First-principles data

| formula | symmetry | system | method | result | experimental value |
|---|---|---|---|---|---|
| HfS$_{2}$Se$_{2}$Sn | P3m1, No. 156 | biaxially strained by -3.6% in the (0001) plane | PBE+D3(BJ) | energy relative to the unstrained cell 31.11 meV/atom; mean in-plane stress, positive in tension -6.157 GPa | - |
| CN$_{5}$NbTa$_{4}$W | Pm, No. 6 | - | BLYP | theoretical band gap 0.0 eV | - |
| 4H-CSi | - | under 7.5 GPa | HSE06@PBE | theoretical smallest direct gap 4.440 eV | CSi (3C, F-43m) at ambient pressure: smallest direct gap = 6.0 eV (298 K) |
| NiWO4 | P2/c | spins alternating (100) planes | SCAN | magnetic moment 0.0 μB per atom | - |